1. silicon, (111) slab, 18.8 Å film, hydrogen-capped: GGA-PBEsol z_max − z_min of the non-H nuclei in the slab 16.41 angstrom, minimum pair distance r_min (H atoms omitted) 2.346 angstrom
2. zinc blende Sn0.5Ge0.5, (110) slab, 6.5 Å film, hydrogen-capped: GGA-PBEsol z_max − z_min of the non-H nuclei in the slab 4.242 angstrom, minimum pair distance r_min (H atoms omitted) 2.621 angstrom
3. trigonal ordered Si0.5Ge0.5 (No. 156), (11-20) slab, 7.9 Å film, hydrogen-capped: GGA-PBE z_max − z_min of the non-H nuclei in the slab 6.033 angstrom, minimum pair distance r_min (H atoms omitted) 2.355 angstrom
4. germanium, (001) slab, 14.4 Å film, hydrogen-capped: GGA-PBE z_max − z_min of the non-H nuclei in the slab 12.85 angstrom, minimum pair distance r_min (H atoms omitted) 2.473 angstrom